| crystal | symmetry | case | functional | remark | result | experimental value |
|---|---|---|---|---|---|---|
| α-cristobalite SiO2(101) with 4.9 single silanols per nm² | - | C atom (in C4H10AlO; bonded to H, O and 2 C) of the adsorbed product of the step O-H* + AlMe2(OiPr) → O-AlMe(OiPr)* + CH4, coverage 0.61 per nm² | r2SCAN on r2SCAN+rVV10 geometries | the product may have lower forms | ground-state Bader charge of C 0.56 e; final-state Bader charge of C, including the core-hole charge -0.55 e; adsorbate's uptake of Bader electrons in response to core ionisation (overstates the charge transfer) 0.08 | - |
| baddeleyite-type (P21/c) ZrO₂ with 4.69% of O sites left empty and no charge compensation of the vacancies | - | stress-free, Zr32O61 cell | r2SCAN+rVV10 | not checked against measurements | smallest of the three pseudocubic lattice parameters 5.119 Å; length of the middle pseudocubic axis 5.237 Å; longest cell edge in the pseudocubic setting 5.261 Å | - |
| gaseous GeH2Me2⁺ | - | doublet, cation of: dimethylgermane | ωB97X-D3(BJ) | - | Ge–H distance (center to ligand) 1.523 Å; minimum Ge–C distance between central atom and ligand 1.915 Å; maximum centre-to-ligand Ge–C distance 2.349 Å; ∠C–Ge–C 100 deg; min ∠C-Ge-H 95 deg; largest angle subtended at Ge by C and H 120 deg | - |
| amorphous form of InGaZnO₄ | - | O atom (bonded to 3 In and 1 Zn; 3.28 Å from the defect) at an O vacancy holding one H (charge +1; as H on metal; the missing O was bonded to 1 Ga and 3 Zn; nearest metals Zn at 1.8 Å, Zn at 1.9 Å, Zn at 2.6 Å, Ga at 3.0 Å and In at 3.4 Å) | HSE06 on r2SCAN geometries | such values missed their lab check; a learned potential made the glass | NQCC C_Q for ¹⁷O -3.39 MHz | - |
| aqueous-phase silicon–nitrogen bond hydrolysis assisted by H₃PO₄ in silicon nitride modeled as the Si(NH₂)₃-NHSi(NH₂)₃ cluster | - | 3 further explicit waters, etchant at 1 mol/L, associative path | ωB97M-V/SMD//B3LYP-D4 | this method missed its lab check; probably overstates the barrier, as another protonated group would leave first; ωB97M-V's Si-N barriers are far below those from measured etch rates | Gibbs free energy barrier at 25 °C (largest rise from the reactants or any preceding minimum, including off-path minima) 41.3 kJ/mol; log10(k_Eyring/s⁻¹) per bond at 25 °C with 1 mol/L etchant 5.6 | - |
| Ir(CH₂CHCHCH₂)* dissociation to Ir(CH₂CHCCH₂)* + H* at the (111) surface of iridium | - | - | harmonic transition-state theory on optB88-vdW//rev-vdW-DF2 | the same calculation in rev-vdW-DF2 missed its lab check on barriers | log10 of the forward rate constant in s⁻¹ at 200 °C 2.8; log10 of the forward rate constant in s⁻¹ at 300 °C 4.4; log10 of the forward rate constant in s⁻¹ at 400 °C 5.5; log10 of the reverse rate coefficient in s⁻¹ per surface site at 300 °C, for unit coverages of the reacting species 6.0 | - |
| C | Fd-3m | O on C's site next to a vacancy of C, charge 0, spin 1, about C3v symmetry, nucleus: C with 4 C at 1.50 to 1.56 Å, 1.5 Å from the atom with the most spin, mean of 6 alike | r2SCAN on HSE06 geometries | in a test radical the isotropic part was over 25% off the all-electron value | ¹³C isotropic hyperfine parameter a_iso -7.01 MHz; dipolar part of the ¹³C hyperfine interaction, (A∥ − A_iso)/2 1.14 MHz | - |
| a regular Si-O bond near the interface of orthorhombic Hf0.5Zr0.5O2(100) on amorphous SiO2 | - | 0.6 Å into the amorphous SiO2 from interface 1, total charge 0, reaction: among the atoms of Si-O + H2O, a step that breaks Hf-O, Hf-O and O-H and forms Hf-O and O-H | RPBE | one path at one site in one model; not checked against measurements | E_IS relative to neutral site + H₂O(g) -0.47 eV; final-state energy relative to the isolated neutral site and gas-phase H₂O 1.08 eV | - |
| hcp Ru (11-29)[1-100] symmetric tilt grain boundary | - | - | RPBE | not checked against measurements | work of separation per unit area 3.67 J/m² | - |
| amorphous Si3N4 with 4.3 NH2 and 4.3 NH per nm² | - | reaction nPrCOOH → C4H7O2* + H* (by O-H scission, opening one of the surface's Si-N bonds; nPrCOOH = butanoic acid), 1.16 nm² cell, gas at 10 Pa | transition-state theory on optB88-vdW//r2SCAN+rVV10 | r2SCAN+rVV10 missed its lab check on sticking probabilities; its edge-sharing tetrahedra may be unusually reactive; one patch of a glass that a learned potential made; the product can fall back, so it assumes a further step that takes 1 s; the slab has a lower form; with estimated vibrations | log10(r_net / s⁻¹) per site at 150 °C, competing reactions neglected 0.2; log10(r_net / s⁻¹) per site at 250 °C, competing reactions neglected -2.4; log10(r_net / s⁻¹) per site at 350 °C, competing reactions neglected -4.3; log10(r_net / s⁻¹) per site at 450 °C, competing reactions neglected -5.6 | - |
| gas-phase dissociative electron attachment e⁻ + SiCl2(NHtBu) → SiCl2 + NHtBu⁻ | - | - | r2SCAN-D4//ωB97X-D3(BJ) | not checked against measurements | thermochemical onset at 0 K 2.01 eV | - |
| amorphous phase of In-Ga-Zn-O with 4:1:1 cation stoichiometry | - | O atom (bonded to 3 In and 1 Ga at 2.03 to 2.39 Å), defect-free, quenched sample 4 | r2SCAN with semicore states | such values missed their lab check; a learned potential made the glass | NQCC C_Q for ¹⁷O 1.51 MHz | - |
| gas-phase reaction Sc(nPr)Cl2 → ScCl2 + nPr | - | - | CCSD(T)//PBE0-D3(BJ) | not checked against measurements | reaction enthalpy for bond cleavage at 298 K 300.0 kJ/mol | - |
| lithium niobium oxide LiNbO₃ | R3c, rhombohedral | LiNbO3-type structure, in tension along [10-11], other stresses relaxed | r2SCAN meta-GGA | - | transverse strain along [-12-10] at 1% tensile strain -0.1 %; transverse strain along [-12-10] at 2.5% tensile strain -0.2 %; transverse strain along [-12-10] at 5% tensile strain -0.5 %; transverse strain along [-12-10] at 7.5% tensile strain -0.7 %; transverse strain along [-12-10] at 8.1% tensile strain -0.8 %; transverse strain along [-12-10] at 8.8% tensile strain -0.8 % | - |
| rutile TiO₂ supercell (8 formula units) containing 1 oxygen vacancy and 2 Al substituting for Ti | - | lowest arrangement found, (101) film clamped to the lattice of IrO2, space group P1, the ideal rutile cell's axes, single domain at 0 K and fixed strain | r2SCAN+rVV10 with PBEsol's Born charges and ε∞ | this method missed its lab check; undoped rutile TiO2 comes out much too soft | cross-plane relative permittivity ε_r from the D–E chord between ±1 MV/cm 59.5; out-of-plane ΔP at 1 MV/cm (stiffer polarity) 5.07 μC/cm²; electrostatic energy density stored at 1 MV/cm in the dielectrically stiffer direction along the film normal 2.48 J/cm³ | - |
| extra H atom at an interstitial site near the amorphous Al₂O₃/amorphous InGaZn₄O₇ interface | - | 3.9 Å into the amorphous Al2O3 from interface 1, bonded to 1 O at charge +1, bonded to 2 Al at charge -1 | HSE06 hybrid DFT | one site in one model; a metastable level; this method missed its lab check | ε(0/-1) − E_VBM, a-InGaZn₄O₇ 1.78 eV; (0/-1) charge transition level below the CBM of amorphous InGaZn₄O₇ 0.70 eV; ε(0/-1) − E_VBM, a-Al₂O₃ 1.85 eV; (0/-1) charge transition level below the CBM of amorphous Al₂O₃ 3.59 eV | - |
| amorphous ternary oxide containing indium and zinc in a mole ratio of 1 to 2 | - | In atom (neighbours O at 2.07, 2.12, 2.14, 2.19 and 2.24 Å; nearest metal Zn at 3.04 Å; 3.31 Å from the defect) at interstitial H (charge 0; as H on metal; nearest metals Zn at 1.7 Å, Zn at 1.8 Å, Zn at 2.5 Å, Zn at 3.1 Å and In at 3.3 Å) | LAK on r2SCAN geometries | a learned potential made the glass; the structure isn't a minimum in HSE06; the isotropic part lacks core polarization; this form is never the stable one in HSE06 | A_iso(¹¹⁵In) -59.8 MHz; smallest-magnitude principal value of the ¹¹⁵In hyperfine tensor -58.4 MHz; principal hyperfine parameter A_ii of ¹¹⁵In (second largest in magnitude) -59.2 MHz; ¹¹⁵In hyperfine coupling tensor principal component (largest in magnitude) -61.7 MHz | - |
| EtSH adsorbed on aminated monoclinic HfO2(001), with 3.8 bridging NH2 and 3.8 bridging OH per nm² | - | coverage 0.95 per nm², intact | RPBE-D3//r2SCAN+rVV10 | not checked against measurements; the surface is metastable, as it has a lower form | adsorbate binding energy E_b (more negative = stronger binding) -0.55 eV | - |
| hydrogenated amorphous silicon, with 10% H (modelled as H12Si108) | - | one CH4 molecule, at one cell's lowest site, centred 2.51 Å from the nearest atom of the undisturbed glass, closest contact H to H 2.25 Å, at rest | r2SCAN+rVV10 | a learned potential made the glass | highest harmonic frequency from the guest-only partial Hessian 3130 1/cm; ω_harm of the guest (2nd highest mode, fixed host) 3130 1/cm; harmonic vibrational frequency of the guest's 3rd highest mode with the glass atoms frozen 3110 1/cm; 4th highest harmonic vibrational wavenumber of the guest in the rigid glass 2990 1/cm; 5th highest harmonic vibrational wavenumber of the guest in the rigid glass 1520 1/cm; 6th highest harmonic vibrational wavenumber of the guest in the rigid glass 1520 1/cm | - |
| the gas-phase dissociation MoCpH(CO)⁺ → MoH(CO)⁺ + Cp | - | - | ωB97M-V//ωB97X-D3(BJ) | not checked against measurements | reaction energy for dissociation at 0 K 4.29 eV | - |
| Si₄₄N₆₂H₂₆ supercell representing amorphous SiN:H with 20 at% H | - | one CH4 molecule, at one cell's bottleneck, in a ring of 9 Si and 9 N atoms, centred 1.72 Å from the nearest atom of the undisturbed glass, closest contact H to H 1.74 Å, at the transition state | r2SCAN+rVV10 | the glass is a bond-switching model | q_Bader(molecule) -0.03 e; greatest distance between bonded atoms of the molecule 1.091 Å; Δr_max of the host atoms 0.95 Å; strain energy of the glass network 0.72 eV | - |
| decomposition step of surface-bound cyclic C(CH₂CH₃)CH₂CH₂CH₂CH₂ to cyclic C(CH₂CH₃)CH₂CH₂CH₂CH plus adsorbed H on Al/Ir-terminated IrAl(110) | - | - | optB88-vdW//rev-vdW-DF2 | the same calculation in rev-vdW-DF2 missed its lab check | forward activation barrier from the adsorbed reactant 0.59 eV | - |
| rock-salt TaC | Fm-3m | Ti on Ta's site | r2SCAN meta-GGA | not checked against measurements | relaxation volume ΔV_rel -1.7 Å³; formation energy sensitivity to equibiaxial tensile strain in the (001) plane, ∂E_form/∂ε 58 meV/%; formation energy change per unit tensile strain under [100] uniaxial stress 25 meV/% | - |
| gas-phase reaction HfCl4 + Si(OOH)(OSiH3)3 → Hf(OOSi(OSiH3)3)Cl3 + HCl | - | second reactant: a molecular model of a hydroperoxide; surface modeled: silica | ωB97M-V//ωB97X-D3(BJ) | not checked against measurements; the new group bends back onto the metal, which a surface may not allow | Δ_rH(298 K) -37.7 kJ/mol; ΔG of reaction at 100 °C and 1 bar -12.7 kJ/mol; ΔG of reaction at 200 °C and 1 bar -6.6 kJ/mol; ΔG of reaction at 300 °C and 1 bar -0.8 kJ/mol; ΔG of reaction at 400 °C and 1 bar 4.8 kJ/mol | - |
| dissociative (e,2e) reaction of gas-phase TaO₂F leading to neutral TaO₂ and the F⁺ ion | - | - | ωB97M-V//ωB97X-D3(BJ) | not checked against measurements | thermochemical onset at 0 K 23.48 eV | - |
| the gas-phase dissociative electron attachment e⁻ + SnCl3(NH2) → SnCl2(NH2) + Cl⁻ | - | - | CCSD(T)//ωB97X-D3(BJ) | not checked against measurements | thermochemical onset at 0 K 0.11 eV | - |
| 4H-polytype SiC, (0001) surface with bilayer steps, remaining dangling bonds terminated by H | - | reaction H2(g) + Cl* → H* + HCl(g) (exchange with a surface group; the two bonds swap partners) at a surface C atom at a step's edge, a neighbouring C bears H, 2.62 nm² cell | HSE06-D3(BJ)//r2SCAN+rVV10 with a ωB97M-V cluster correction | not checked against measurements; other bonds change too | E(separated products) − E(separated reactants) -1.19 eV; energy of reaction from isolated reactants to adsorbed products, before any product desorbs -1.39 eV; energy of desorption of the gaseous product 0.21 eV | - |
| gaseous MoOCl(NMe2)⁻ | - | doublet, anion of: chloro(dimethylamido)oxomolybdenum | PBE0-D3(BJ)//ωB97X-D3(BJ) | - | ΔE_elec (quartet − doublet) 0.07 eV | - |
| nitrogen-doped TiO₂ (anatase) with oxygen vacancies (O sites per 8 f.u.: 2 substituted, 1 empty) | - | lowest arrangement found, stress-free, space group C2/m | r2SCAN+rVV10 | not checked against measurements | mean titanium–ligand distance 1.926 Å; ECoN(Ti) 5.3 | - |
| alpha-Ge | - | substitutional chromium (Cr_Ge), net spin 2 μB at charge 0 and 3 μB at charge -1 | DD-r2SCAN | may be a broken-symmetry spin state | (0/1−) defect level above the top of the valence band 0.39 eV; (0/1−) defect level below the bottom of the conduction band 0.32 eV | Ge (Fd-3m): defect level above the valence band 0.12 eV (for Cr, 300 K, acceptor) |
| Si0.5Ge0.5(100), with OH on each dimer's Si and H on its Ge, on alternate sides of the row | - | reaction aniline → NHPh* + H* (by N-H scission, opening one of the surface's Si-Ge bonds), 1.22 nm² cell | rev-vdW-DF2//r2SCAN+rVV10 | r2SCAN+rVV10 missed its lab check on barriers; a higher saddle may lie on the way; one random arrangement of the alloy | reaction barrier from the adsorbed state 0.92 eV; TS energy relative to separated reactants 0.19 eV | - |
| initially bare Ag(111), after adsorbing 3.5 Cl per nm² | - | removal of one surface atom as AgCl(g), 0.86 nm² cell | RPBE//r2SCAN+rVV10 | not checked against measurements; an upper bound | lowest-energy removal cost among the sites examined, any ligands taken off the surface 1.81 eV | - |